Computed values

At the HSE06 hybrid DFT level, ZrRhZnIn (F4̄3m, #216) shows a density of states within about 0.4 eV of the Fermi energy of 0.327 states/eV per atom.